An O atom (bonded to 1 In and 2 Ga at 1.89 to 2.14 Å) in a-InGaZnO4 cooled at a rate of 270 × 10¹² K/s (non-defective cell, melt-quench realization 6) was studied in DFT-r2SCAN (remark: such values missed their lab check; a learned potential made the glass), where its quadrupole coupling C_Q of ¹⁷O equals 5.35 MHz and its field-gradient asymmetry η equals 0.21.
Within r2SCAN+rVV10, a full inhibitor layer of methoxytrimethylsilane (bound by SiMe3(OMe) + H* → SiC3H9* + CH4O) on amorphous SiO2 with 4.1 OH/nm² (A = 1.45 nm², θ = 2.8 molecules nm⁻²) (remark: one patch of a glass that a learned potential made; the slab has a lower form; this layer may not form) is found to have a highest occupied level of the slab (relative to vacuum) of -6.93 eV and a lowest unoccupied level of the slab (relative to vacuum) of -1.23 eV.